Simulation summary

[PW91] Ni3Ga2Sn2 in Cm, #8 (remark: doubtful: it includes the strain energy of another functional's geometry): energy of formation = -0.25 eV/atom
[PBE] HfZr3S8 in C2/m: energy of formation = -1.26 eV/atom
[PBE+D3(BJ)] SbNbS4 in Cm, #8: energy of formation = -0.59 eV/atom
[MS2] AgCu in P4/mmm, #123: energy of formation = 0.11 eV/atom
[PW91] SiPb in F-43m, #216: energy of formation = 0.42 eV/atom
[LAK] Pb3HfTi2O9 in Cmmm, #65 (remark: doubtful: it includes the strain energy of another functional's geometry): energy of formation = -2.73 eV/atom
[LDA] Sn2Si4C3Ge3 in P3m1 (remark: doubtful: it includes the strain energy of another functional's geometry): energy of formation = 0.35 eV/atom
[LDA] ordered Si0.125Ge0.875 in P3m1, #156: energy of formation = 0.01 eV/atom
[r2SCAN] HfTaC2 in P4/mmm, #123: energy of formation = -0.97 eV/atom
[RPBE] ScMn6Ge6 in P6/mmm (remark: doubtful: it includes the strain energy of another functional's geometry): energy of formation = -0.30 eV/atom
[r2SCAN] Ge4ScBi3Te10 in Pm, #6: energy of formation = -0.28 eV/atom
[LDA] CuSbF2I2 in P4mm, #99: energy of formation = -1.18 eV/atom
[MACE-MPA-0 (machine-learned potential)] CrMnTe2 in Pmma, #51, started as Pmma (remark: doubtful: it relaxed to a cell whose proportions differ from the given one's by over 8%): energy of formation = -0.10 eV/atom
[rSCAN] In4AlPAs4 in I4mm, #107 (remark: doubtful: it includes the strain energy of another functional's geometry): energy of formation = -0.14 eV/atom
[RPBE] CoNi3Si8 in Cmmm, #65: energy of formation = -0.31 eV/atom
[PBE] K4PbCTe in R3m, #160: energy of formation = 0.04 eV/atom